At the r²SCAN level, the (111) surface of La2ZnPdO6 (P21/c) shows an ionization energy of 6.04 eV.

At the r²SCAN level, Ca3Ga3TaSi2O14 (P321) shows an energy of formation of -2.90 eV/atom.